WMo (No. 65); revPBE; bulk modulus K: 283 GPa
Hf3Bi2S3 (No. 189); PBEsol; calculated density: 9.357 g/cm³; mean distance to the closest neighbouring atom: 2.614 Å; a-axis lattice constant: 7.252 Å; lattice parameter c: 4.090 Å; mean distance d_avg of the 6 nearest atoms from the Bi site: 3.040 Å